Simulation summary

MgLaSn (No. 129)
functional: r²SCAN+rVV10
D(E) averaged from about 0.4 eV below to about 0.4 eV above E$_{F}$: 0.691 states/eV per atom

Zr$_{6}$FeZn (No. 12), neutral zirconium vacancy (12-fold site), simulation box of 32 atoms
functional: HISS
D(E) averaged from about 0.4 eV below to about 0.4 eV above E$_{F}$: 0.680 states/eV per atom
spin polarisation of the electronic states near the Fermi level: -3.56 %
net spin magnetisation per cell: 4.562 μ_B
max. atomic spin moment m$_{s}$: 2.946 μ_B

Ca$_{3}$Cu$_{2}$O$_{5}$ (No. 71), fluorine atom occupying an oxygen lattice site (site 3 of 3), with 20% fluorine
functional: PBEsol+U
D(E) averaged from about 0.4 eV below to about 0.4 eV above E$_{F}$: 0.136 states/eV per atom

LaVN$_{2}$ (No. 144)
functional: mBEEF
D(E) averaged from about 0.4 eV below to about 0.4 eV above E$_{F}$: 0.606 states/eV per atom

ZrNi$_{4}$Ga (No. 216), neutral gallium-on-zirconium antisite defect, simulation box of 24 atoms
functional: r2SCAN
D(E) averaged from about 0.4 eV below to about 0.4 eV above E$_{F}$: 0.715 states/eV per atom

BaPd$_{2}$P$_{4}$ (No. 139)
functional: MN15-L
D(E) averaged from about 0.4 eV below to about 0.4 eV above E$_{F}$: 0.249 states/eV per atom

Pd$_{2}$Se$_{3}$ (No. 167)
functional: rev-vdW-DF2
D(E) averaged from about 0.4 eV below to about 0.4 eV above E$_{F}$: 0.496 states/eV per atom

Ag$_{3}$As$_{2}$O$_{8}$ (No. 2)
functional: HSE06
D(E) averaged from about 0.4 eV below to about 0.4 eV above E$_{F}$: 0.218 states/eV per atom

Ca2Cu3ZnGa4 (P-4m2), neutral Ga-on-Cu antisite (4-fold site), 30-atom cell
functional: r2SCAN
D(E) averaged from about 0.4 eV below to about 0.4 eV above E$_{F}$: 0.364 states/eV per atom

Ba$_{6}$RhSb$_{2}$ (No. 157), neutral rhodium self-interstitial, simulation box of 27 atoms
functional: r2SCAN
D(E) averaged from about 0.4 eV below to about 0.4 eV above E$_{F}$: 0.645 states/eV per atom

Pd$_{12}$In$_{3}$Sn (No. 123), lead atom occupying an indium lattice site (site 1 of 2), sublattice concentration 1/6
functional: r²SCAN+SOC
D(E) averaged from about 0.4 eV below to about 0.4 eV above E$_{F}$: 0.646 states/eV per atom

La$_{2}$Ir$_{4}$InGa$_{3}$ (No. 115)
functional: HISS
D(E) averaged from about 0.4 eV below to about 0.4 eV above E$_{F}$: 0.331 states/eV per atom